DFT results

With HSE06 hybrid DFT, we obtain for a neutral Pd-on-Ga antisite in Zr2Pd2Cu2GaAl (P-4m2) (32-atom cell, from the pure elements) (remark: doubtful: it includes the strain energy of another functional's geometry) a formation enthalpy of 0.72 eV.
With PET-OMat-S+D3(BJ) (machine-learned potential), we obtain for a neutral In vacancy (site 2 of 2) in In2S3 (Fddd) (40-atom cell, S-rich) a formation enthalpy of 3.07 eV.
Calculations on a neutral zinc vacancy (VZn) (site 1 of 3) in tetragonal Zn$_4$Au$_3$RhLa$_2$ (P-4m2) (30-atom simulation cell, with respect to the elemental phases) with r2SCAN meta-GGA yield a formation enthalpy of 0.96 eV.
Calculations on a neutral tantalum-on-niobium antisite (TaNb) (next to 10 Co, 2 Cu, 3 Nb and 1 Ta) in monoclinic Cu$_2$Co$_6$Nb$_3$Ta (Cm) (36-atom simulation cell, with respect to the elemental phases) with r2SCAN meta-GGA yield a formation enthalpy of -0.21 eV.